Simulation summary

Compound & Space group & System & Method & Remark & Result \\
\hline
Hf5ScSi4 & P4/m & - & r2SCAN & - & magnetic moment 0.1 μB per atom \\
nevskite (BiSe) & - & (0001) surface plane & r2SCAN+rVV10 & - & surface energy 0.1 J/m² \\
C3N3NaO & Pbca & - & r2SCAN+rVV10 & - & volume 14 Å³ per atom \\
N6Ta3Y & P21/m & Se_{N} & a hydrogen-like model (on r2SCAN's band mass) & a hydrogen-like estimate & defect's donor level by HSE06, below the conduction-band bottom 0.00 eV; defect's deepest level by HSE06, from the nearer band edge 0.00 eV \\
ScSi2Zr2(310) & P4/mbm & - & r2SCAN & - & work function 3.7 eV \\
Ga3Hf5(11-22) & P63/mcm & - & RPBE & - & adsorption energy of H by RPBE -1.126 eV \\
AgCa3Cu(021) & Pmc21 & - & r2SCAN+rVV10 & - & surface energy 0.8 J/m² \\
trirutile NiO6Ta2(110) & - & - & r2SCAN & - & ionization energy 6.8 eV \\
AgAl2Yb(0001) & R-3m & - & r2SCAN & - & adsorption energy of whole CH4 in r2SCAN -0.15 eV \\
LuO4Y & Cm & - & r2SCAN & - & depth of the self-trapped hole's level 1.89 eV; hole self-trapping energy 0.687 eV \\
AuBaNSr & Cmcm & - & HSE06 & - & calculated least direct gap 0.13 eV; calculated band gap with spin-orbit coupling 0.18 eV \\
Hg2SSe2Zn & Cmc21 & - & r2SCAN+rVV10 & - & density 7.16 g/cm³; energy above competing phases 57 meV/atom; cohesive energy 2.38 eV/atom \\
Au2In2Sr & Pnma & - & r2SCAN+rVV10 & - & bulk modulus 69 GPa \\
La2MgO6Sn(11-3) & P21/c & - & r2SCAN & - & surface energy 1.3 J/m² \\
CaNi3 & R-3m & - & r2SCAN & - & surface energy of the lowest termination of the easiest face 0.91 J/m²; work function of the lowest termination of the easiest face 2.07 eV \\
Dy5Bi4Te & I4/m & - & r2SCAN & - & bulk modulus 62 GPa \\